Computed values

FeCo3 (P-3m1) by DFT (PBEsol) => theoretical electronic band gap 0.0 eV
hexagonal AuLiC2 (P-6m2) by hybrid DFT (HSE06) => theoretical electronic band gap 1.9 eV
InRuSc, thin (10-10)-oriented layer, thickness t ≈ 11 Å (ordered-cell indices) by optB88-vdW => theoretical electronic band gap 0.0 eV
Mg4YPt2 (P42/mnm), (001) surface, 11.1 Å film by vdW-DF => theoretical electronic band gap 0.0 eV
tetragonal RuMoV(1 0 0) slab (P4/nmm), d_slab = 6.0 Å by hybrid DFT (HSE06) => theoretical electronic band gap 0.0 eV
tetragonal GaZr4Si(1 0 1) slab (P4/mcc), d_slab = 8.3 Å by vdW-DF3-opt2 => theoretical electronic band gap 0.0 eV
tetragonal Cu2PSe4(1 0 1) slab (I-42m), d_slab = 9.7 Å by MS-B86bl => theoretical electronic band gap 0.0 eV
monoclinic WTi2(0 1 0) slab (P2_1/m), d_slab = 8.9 Å by N12 => theoretical electronic band gap 0.0 eV